TaIrRhAl (space group I-4m2) by HSE06 hybrid DFT → calculated energy band gap 0.00 eV
strontium mononitride (SrN) (space group C2/m) by SOGGA → calculated energy band gap 0.00 eV